Calculated properties

Within r2SCAN, Pd4Mg3Sc (P4/mmm, No. 123) is found to have a width of hyperbolic range of 0.00 eV and a mean interband ε2 from 800 to 2500 nm of 40.

Within r2SCAN, Nb3GaCN (P-3m1) is found to have a width of hyperbolic range of 0.00 eV and a mean interband ε2 from 800 to 2500 nm of 42.

AuPtSr2 (P2_1/m, No. 11) was studied in r2SCAN, where its width of hyperbolic range equals 0.00 eV and its mean interband ε2 from 800 to 2500 nm equals 7.1.

Within r2SCAN, Sn4CuRh3Sr2 (P-4m2, No. 115) is found to have a width of hyperbolic range of 0.00 eV and a mean interband ε2 from 800 to 2500 nm of 36.

Within r2SCAN, RhMoVTi (P4mm, No. 99) is found to have a width of hyperbolic range of 0.00 eV and a mean interband ε2 from 800 to 2500 nm of 64.

Within r2SCAN, Pd5GeP (P4/mmm, No. 123) is found to have a width of hyperbolic range of 0.00 eV and a mean interband ε2 from 800 to 2500 nm of 31.

Within r2SCAN, InMg2 (P-62m, No. 189) is found to have a width of hyperbolic range of 0.00 eV and a mean interband ε2 from 800 to 2500 nm of 49.

In5ZnCa (P4/mmm, No. 123) was studied in r2SCAN, where its width of hyperbolic range equals 0.00 eV and its mean interband ε2 from 800 to 2500 nm equals 48.

Within r2SCAN, SrCu6Sn2 (P4/mmm) is found to have a width of hyperbolic range of 0.00 eV and a mean interband ε2 from 800 to 2500 nm of 33.

Within r2SCAN, Zn3Ni4Mg (P4/mmm, No. 123) is found to have a width of hyperbolic range of 0.00 eV and a mean interband ε2 from 800 to 2500 nm of 27.

Within r2SCAN, Ni4CaGeP2 (P4/mmm, No. 123) is found to have a width of hyperbolic range of 0.00 eV and a mean interband ε2 from 800 to 2500 nm of 29.

Ga2ZnMg3 (Cmmm, No. 65) was studied in r2SCAN, where its width of hyperbolic range equals 0.00 eV and its mean interband ε2 from 800 to 2500 nm equals 30.